- Mg-doped GaN (P63mc, 2.08% of Ga sites substituted, 9.2×10²⁰ cm⁻³), periodic array of neutral dopants, at the undoped r2SCAN lattice, no spin-orbit coupling: HSE06 on r²SCAN geometries (remark: this method missed its lab check) calculated change in the band gap on doping (between the host-like band edges) -0.022 eV
- single Cu adatom on the Ta(110) surface alloy with 25 at.% Ga in the outermost layer: PBEsol (remark: the same calculation in r2SCAN+rVV10 missed its lab check on metal adatoms; the added element's arrangement is assumed) adsorption energy from the free atom (negative if bound) -3.819 eV
- reaction W(CO)$_{2}$(NH$_{3}$)(g) + e⁻ → W(CO)(NH$_{3}$)⁻(g) + CO(g): ωB97M-V//ωB97X-D3(BJ) (remark: not checked against measurements; spin-contaminated) thermochemical threshold energy at 0 K 1.44 eV
- Co (0001), bare, MoO2Cl2 adsorbed on a full inhibitor layer of (dimethylamino)trimethylsilane (bound by SiMe3(NMe2) → SiC5H14N* + ½ H2; 2.0 per nm²), 1.47 nm² cell, gas at 10 Pa: transition-state theory on optB88-vdW//r²SCAN+rVV10 (remark: not checked against measurements; with estimated vibrations) log10 of the equilibrium fractional coverage by the intact molecule, ignoring reactions (400 °C) 0.0
- CoSi2 in Fm-3m, interstitial Al: RPBE on r²SCAN geometries (remark: not checked against measurements) solution energy (against bulk Al) 1.03 eV
- 1T-HfS$_{2}$ monolayer, free-standing, with adjacent upper-face and lower-face S vacancies at minimum separation and one Sb atom, where it lands, in a periodic sheet of 46 atoms: HSE06+rVV10 on r²SCAN+rVV10 geometries (remark: the spin state depends on the k-mesh) highest filled level relative to the vacuum (on the atom's side) -5.23 eV, lowest empty level relative to the vacuum (on the atom's side) -4.90 eV
- oxygen vacancy (V_O) in low-density amorphous InGaZnO$_{4}$ (ρ = 4.75 g/cm³): HSE06 (relaxed in HSE06) (remark: a learned potential made the glass; not checked against measurements; the RPA puts such levels lower in energy) standard deviation over sites of the transition level (+2/0) 0.44 eV, standard deviation over sites of the transition level (+2/0, after any downhill hop at each charge) 0.31 eV, standard deviation over sites of the transition level (+2/0, with both charges kept at one site) 0.39 eV
- HF-induced splitting of TaO(OH)$_{2}$-OTaO(OH)$_{2}$ (Ta$_{2}$O$_{5}$ model cluster) at its Ta–O bond with H$_{3}$O⁺ as co-reactant under aqueous conditions, 3 further explicit waters, etchant at 1 mol/L, its parts already together, a path on which the metal first binds the new group: LC-ωPBE-D3(BJ)/SMD//B3LYP-D4 (remark: this method missed its lab check; the change with temperature is unreliable; the metal has fewer neighbors than in many solids, so may react far more easily than its film; the metal may hold too few waters; ωB97M-V's barriers on metals are below measured ones; forms with a further bridge, which can be much lower, were left out) log10 of the Eyring rate per bond in s⁻¹ (80 °C, 1 mol/L of preassociated etchant) 2.0